compound	case	theory	remark	core-level C 1s binding-energy shift (relative to C bonded to 2 O and C in gaseous CF3COOH) [eV]
bare, unpassivated (0001) surface of the α polymorph of Al₂O₃	C atom (in C2F3O2; bonded to 2 O and C) of reacted CF3COOH (split into C2F3O2 (on Al) and H (on O)), adsorbate coverage of 0.73 per nm²	PBEsol ΔSCF on r²SCAN+rVV10 geometries	not checked against measurements; other products may be lower; less sure, as electrons probably drifted into a level that the hole pulls down	-2.05